DFT results

bare Cu(111) slab, surface Cu atom (bonded to 9 Cu, and to In of the adsorbate; level with the adsorbate-free surface's top heavy atom; one of 3 alike) beside intact adsorbed InCp, coverage 1.14 per nm²
functional: r²SCAN on r²SCAN+rVV10 geometries
net Bader charge of the copper atom in the ground state: -0.07 e
final-state Bader charge of Cu, including the core-hole charge: 0.42 e